DFT results

Ag2YInTe4 (P2221), 2 + 2 superlattice; DFT (PBE); ΔH$_{f}$ -0.49 eV/atom
HfZrS$_{2}$TeSe (P3m1, #156), 4 + 4 superlattice; PBE+D3(BJ); ΔH$_{f}$ -1.39 eV/atom
HfZr3C2N2 (Cmmm), 1 + 1 superlattice; MACE-MPA-0 (machine-learned potential); ΔH$_{f}$ -1.41 eV/atom
PdGe (P6$_{3}$/mmc, #194); r2SCAN meta-GGA; ΔH$_{f}$ -0.33 eV/atom
ordered NbAs$_{0.5}$P$_{0.5}$ (Imm2, #44); DFT-LDA (remark: doubtful: it includes the strain energy of another functional's geometry); ΔH$_{f}$ -0.92 eV/atom
HfTaCN (R3m, #160); PET-OMat-S (machine-learned potential); ΔH$_{f}$ -1.17 eV/atom
TiNbCrN$_{3}$ (P-3m1, #164); PET-OMat-S (machine-learned potential); ΔH$_{f}$ -1.05 eV/atom
ScGaIn$_{2}$O$_{6}$ (P-3m1, #164), 2 + 2 superlattice; DFT (PBEsol); ΔH$_{f}$ -2.20 eV/atom
Na$_{2}$GeO$_{3}$ (Cmc2$_{1}$, #36); r2SCAN meta-GGA (remark: doubtful: it includes the strain energy of another functional's geometry); ΔH$_{f}$ -1.98 eV/atom
ordered CsI$_{0.5}$Br$_{0.5}$ (P4/mmm, #123), 1 + 1 superlattice; DFT (PBEsol); ΔH$_{f}$ -1.80 eV/atom
RbAgY2F8 (P2/m), 1 + 1 superlattice; revTPSS (remark: doubtful: it includes the strain energy of another functional's geometry); ΔH$_{f}$ -3.32 eV/atom
ordered Mg$_{0.5}$Zn$_{0.5}$S (P3m1, #156); DFT (PBE) (remark: doubtful: it includes the strain energy of another functional's geometry); ΔH$_{f}$ -1.09 eV/atom
FeCoPtNi (P4/mmm, #123); DFT (PBE); ΔH$_{f}$ -0.11 eV/atom
BaPBr (Cc); DFT (PBEsol); ΔH$_{f}$ -0.97 eV/atom
AgAuCuIn (Pmm2, #25), 2 + 2 superlattice; r2SCAN meta-GGA; ΔH$_{f}$ -0.01 eV/atom
PdPtGeSi (Pm, #6), 1 + 1 superlattice; r2SCAN meta-GGA; ΔH$_{f}$ -0.53 eV/atom
TiSiGe$_{2}$ (P-4m2, #115), 2 + 2 superlattice; DFT-LDA (remark: doubtful: it includes the strain energy of another functional's geometry); ΔH$_{f}$ 0.32 eV/atom
Ba$_{4}$BiSb (I4mm, #107), 1 + 1 superlattice; DFT (PBEsol); ΔH$_{f}$ -0.86 eV/atom
HfTiCN (P-6m2, #187), 4 + 4 superlattice; DFT-LDA; ΔH$_{f}$ -1.41 eV/atom
GdGeSn (I-4m2, #119); MACE-MPA-0 (machine-learned potential); ΔH$_{f}$ -0.43 eV/atom
LiAgTa$_{2}$O$_{6}$ (R32, #155), 1 + 1 superlattice; MACE-MPA-0 (machine-learned potential); ΔH$_{f}$ -2.49 eV/atom
CsSnClI$_{2}$ (Pmmm, #47); SevenNet-l3i5 (machine-learned potential); ΔH$_{f}$ -1.17 eV/atom
L10 NiPd (P4/mmm, #123), 1 + 1 superlattice; RPBE; ΔH$_{f}$ 0.03 eV/atom
cubic SrZrO$_{3}$ (Pm-3m, #221); LAK (remark: doubtful: it includes the strain energy of another functional's geometry); ΔH$_{f}$ -3.61 eV/atom [observed: SrZrO3 (Pnma): formation enthalpy = -1767.3 kJ/mol (298 K)]